1. Rh [Fm-3m], randomly placed Mo atoms on Rh sites, 12.0 per 100 lattice sites: r2SCAN on PBEsol geometries approx. Rh share of PDOS(E_F) 91 %, approx. Mo share of PDOS(E_F) 9 %
2. Ta (tantalum) [Im-3m], random distribution of In on the Ta sublattice, 3.0 per 100 lattice sites: r2SCAN on PBEsol geometries approx. Ta share of PDOS(E_F) 99 %, approx. In share of PDOS(E_F) 1 %
3. TiSi2 [Fddd], randomly placed Ta atoms on Ti sites, 6.2 per 100 lattice sites, or 19% of the Ti sites: r2SCAN on PBEsol geometries approx. Ti share of PDOS(E_F) 70 %, approx. Si share of PDOS(E_F) 18 %, approx. Ta share of PDOS(E_F) 12 %
4. NiAl (nickel monoaluminide) [Pm-3m], random distribution of Cu on the Ni sublattice, 25.0 per 100 lattice sites, or 50% of the Ni sites: r2SCAN on PBEsol geometries approx. Ni share of PDOS(E_F) 62 %, approx. Al share of PDOS(E_F) 14 %, approx. Cu share of PDOS(E_F) 24 %
5. AlCu [C2/m], random distribution of N on the Cu sublattice, 6.0 per 100 lattice sites, or 12% of the Cu sites: r2SCAN on PBEsol geometries (remark: the lattice partly rebuilt itself on relaxing) approx. Al share of PDOS(E_F) 26 %, approx. Cu share of PDOS(E_F) 68 %, approx. N share of PDOS(E_F) 7 %
6. Mo [Im-3m], randomly placed Cl atoms on Mo sites, 12.0 per 100 lattice sites: r2SCAN on PBEsol geometries (remark: many defects may have changed form on relaxing) approx. Mo share of PDOS(E_F) 97 %, approx. Cl share of PDOS(E_F) 3 %
7. a-Co50Ti50, melt-quenched, begun with parallel moments: PBEsol (remark: a learned potential made the glass) Co share of the Fermi-level PDOS (approx.) 55 %, Ti share of the Fermi-level PDOS (approx.) 45 %